Computed values

D1a WNi$_{4}$ by LAK (remark: not checked against measurements) => S$_{F}$, summed over both spins 24.7 Å⁻², average Fermi velocity 2.76 ×10⁵ m/s, density of states at the Fermi level 0.844 states/(eV atom)